With r²SCAN on rescaled PBEsol geometries, we obtain for an isolated [2-1-10] nanowire with a diameter of 0.87 nm, made of hexagonal Co (space group P63/mmc) (14-atom repeat unit) a highest atom-resolved magnetic moment of 1.97 μB, a lowest signed atom-resolved magnetic moment (positive along the largest moment) of 1.80 μB and a signed sum of atomic magnetic moments in the 14-atom cell of 26.50 μB.